the YRu₄B₄(1 0 1) surface (I4₁/acd, no. 142) (top layer B, then Ru) was studied in r2SCAN, where its vacuum work function equals 4.34 eV.

the Sr₃Al₂Sn₂(1 0 1) surface (Immm, no. 71) (top layer Sr, then Sn) was studied in r2SCAN, where its vacuum work function equals 2.64 eV.

the Zr₃Ti₂Ga₃(10-11) surface (P6₃/mcm, no. 193) (top layer 2 Zr, then TiGa) was studied in r2SCAN, where its vacuum work function equals 3.35 eV.

Within r2SCAN, the B8 AlAs(10-10) surface (top layer As, then 2 Al) is found to have a vacuum work function of 5.42 eV.

the Au₂ZrAl(1 0 0) surface (Fm-3m, no. 225) (top layer half a layer of Au, then ZrAl) was studied in r2SCAN, where its vacuum work function equals 4.69 eV.

the CoNiAl₂(0 0 1) surface (P4/mmm, no. 123) (top layer Al, then Co) was studied in r2SCAN, where its vacuum work function equals 3.51 eV.

the MgHfZn₄(0001) surface (P6/mmm, no. 191) (top layer half a layer of Mg, then 2 Zn) was studied in r2SCAN, where its vacuum work function equals 3.28 eV.

Within r2SCAN, the (110) surface of Tb2Ni2In (Cmmm) (ending in half a plane of In over Ni) is found to have a vacuum work function of 3.86 eV.

Within r2SCAN, the Ni₂Pt(0 0 1) surface (C2/m, no. 12) (top layer Pt, then Ni) is found to have a vacuum work function of 4.86 eV.

The (102) surface of FePt2Zn (P4/mmm) (ending in FePt2Zn over FePt2Zn) was studied in r2SCAN, where its vacuum work function equals 5.00 eV.

the DyMoB₄(2 1 1) surface (Pbam, no. 55) (top layer DyMoB₄, then DyMoB₄) was studied in r2SCAN, where its vacuum work function equals 4.04 eV.

Within r2SCAN, the α-V₃S(1 0 0) surface (top layer V, then 2 V) is found to have a vacuum work function of 3.50 eV.

the YbMn₄Al₈(1 0 1) surface (I4/mmm, no. 139) (top layer half a layer of Al, then Al and Mn₂Al₂) was studied in r2SCAN, where its vacuum work function equals 4.29 eV.

the U₄Tc₇Si₆(1 0 0) surface (Im-3m, no. 229) (top layer Tc₅Si₄, then Si) was studied in r2SCAN, where its vacuum work function equals 4.49 eV.

the CaAgBi(10-10) surface (P6₃mc, no. 186) (top layer AgBi, then 2 Ca) was studied in r²SCAN+rVV10, where its vacuum work function equals 4.13 eV.

Within r2SCAN, the MgRuSn₄(1 0 1) surface (I4/mcm, no. 140) (top layer Sn, then Ru) is found to have a vacuum work function of 4.29 eV.